Calculated properties

monoclinic CaAgBiS3 in #11 | r2SCAN | gap slope with pressure 43.8 meV/GPa | calculated gap slope with log volume -1.98 eV | calculated least direct gap slope with log volume -2.42 eV | hydrostatic bulk modulus 45.1 GPa
monoclinic Zr2IrGe in #11 | r2SCAN | formation energy -0.93 eV/atom
BiMnGaO5 in Pbam | r²SCAN+U | field gradient Vzz (Bi) -6.77 ×10²¹ V/m² | field gradient's asymmetry (Bi) 0.14 | quadrupole coupling size (Bi) 69.1 MHz | highest NQR line (Bi) 11.5 MHz | field gradient Vzz (Mn) -3.08 ×10²¹ V/m² | field gradient's asymmetry (Mn) 0.57
Ta2W in Cmcm | r2SCAN | volume 17.2 Å³/atom
tetragonal Ti4VGe3 in #140 | r2SCAN | field gradient Vzz (Ti) -0.90 ×10²¹ V/m² | field gradient's asymmetry (Ti) 0.59 | quadrupole coupling size (Ti) 5.35 MHz | highest NQR line (Ti) 1.10 MHz | field gradient Vzz (V) -3.98 ×10²¹ V/m² | field gradient's asymmetry (V) 0.00
Pr3MoO7 in P212121 | r²SCAN+U | electron density of states mass 8.0 m_e | effective density of conduction states at 300 K 5.7e+20 per cm³ | distance to the next conduction band of its spin 0.00 eV | hole mass 7.4 m_e | hole density of states mass 9.1 m_e | effective density of valence states at 300 K 6.9e+20 per cm³
tetragonal ordered VW0.5Mo0.5 in #123 | r2SCAN | formation energy -0.10 eV/atom
trigonal SrCd2Sb2 in #164 | HSE06 | calculated least direct gap 0.68 eV | calculated band gap with spin-orbit coupling 0.40 eV | calculated least direct gap with spin-orbit coupling 0.44 eV
hexagonal Nb2Ni12P7 in #174 | r2SCAN | electrons per atom (filled shells, Nb 4d) 4.5 | band centre from the Fermi level (filled shells, Nb 4d) -3.04 eV | electrons per atom (filled shells, Ni 3d) 8.8 | band centre from the Fermi level (filled shells, Ni 3d) -2.69 eV | electrons per atom (filled shells, P 3p) 3.8 | band centre from the Fermi level (filled shells, P 3p) -5.95 eV
tetragonal PdGa4Al in #140 | r2SCAN | interband ε2 (3 eV) 18 | interband ε2 (5 eV) 5.7
cubic SrPd4Ag in #216 | r2SCAN (remark: metallic, and in good metals electrons carry most of the heat) | electronic thermal conductivity by Wiedemann Franz at 300 K 34 W/(m K) | bulk over shear modulus 3.22 | longitudinal sound speed 4.05 km/s | transverse sound speed 1.90 km/s | mean sound speed 2.14 km/s | Debye temperature 241 K | minimum lattice thermal conductivity 0.63 W/(m K)
cubic La3Mg2Pd6 in #229 | r2SCAN | formation energy -0.76 eV/atom
YPtSn2 in Cmcm | r2SCAN | states at the Fermi level per eV per atom of its element (Y 4d) 0.48 | states at the Fermi level per eV per atom of its element (Pt 5d) 0.18 | states at the Fermi level per eV per atom of its element (Sn 5s) 0.059 | states at the Fermi level per eV per atom of its element (Sn 5p) 0.18
HfTi6Sn in Amm2 | r2SCAN | field gradient Vzz (Hf) -15.3 ×10²¹ V/m² | field gradient's asymmetry (Hf) 0.68 | quadrupole coupling size (Hf) 1244 MHz | highest NQR line (Hf) 253 MHz | field gradient Vzz (Sn) -5.03 ×10²¹ V/m² | field gradient's asymmetry (Sn) 0.72
rhombohedral YMg2Au4Sn in #166 | r2SCAN | states at the Fermi level per eV per atom of its element (Y 4d) 0.80 | states at the Fermi level per eV per atom of its element (Au 5d) 0.063 | states at the Fermi level per eV per atom of its element (Sn 5s) 0.050 | states at the Fermi level per eV per atom of its element (Sn 5p) 0.55
cubic Ba2CuPoO6 in #225 | r2SCAN | sizes of spin moments (with spin-orbit coupling, Cu) 0.75 μB | net spin moment (with spin-orbit coupling) 1.14 μB per formula unit
orthorhombic Ni3Sb2 in #72 | r2SCAN | electrons per atom (filled shells, Ni 3d) 8.9 | band centre from the Fermi level (filled shells, Ni 3d) -1.93 eV | electrons per atom (filled shells, Sb 5s) 1.7 | band centre from the Fermi level (filled shells, Sb 5s) -9.94 eV | electrons per atom (filled shells, Sb 5p) 3.5 | band centre from the Fermi level (filled shells, Sb 5p) -4.12 eV
triclinic NaErP2S6 in #2 | r2SCAN | hole mass (at 6° from [11−1]) 1.1 m_e | hole mass (at 15° from [111]) 2.4 m_e | hole mass (at 14° from [1−10]) 8.5 m_e
monoclinic EuLu2F8 in #12 | r²SCAN shifted to the HSE06 gap | refractive index at long wavelengths 1.58 | electronic permittivity 2.50 | refractive index at 589 nm 1.59 | birefringence at long wavelengths 0.017 | birefringence at 589 nm 0.017 | Abbe number 68
orthorhombic Ag2AuZn4 in #65 | r2SCAN | electrons per atom (filled shells, Ag 4d) 9.9 | band centre from the Fermi level (filled shells, Ag 4d) -5.54 eV | electrons per atom (filled shells, Au 5d) 9.8 | band centre from the Fermi level (filled shells, Au 5d) -5.11 eV | electrons per atom (filled shells, Zn 3d) 10 | band centre from the Fermi level (filled shells, Zn 3d) -7.67 eV
orthorhombic RbPaSnS4 in #74 | HSE06 | calculated band gap 1.42 eV
Sr2Ir2Si in C2/c | r2SCAN | mean Bader basin volume (Sr) 18.8 Å³ | mean Bader basin volume (Ir) 28.9 Å³ | mean Bader basin volume (Si) 16.1 Å³
rhombohedral Ta2FeCo3 in #166 | r2SCAN | unscreened plasma energy of free electrons 3.19 eV | lowest plasmon 20.33 eV | plasmonic quality −ε1/ε2 at 633 nm 0.03 | sunlight absorbed by an opaque piece 37 % | daylight through a 10 nm film 16 % | width of hyperbolic range 0.00 eV
Y5BiSe5 in C2/m | r²SCAN+rVV10 | band centre from the Fermi level (filled shells, Se 4p) -4.35 eV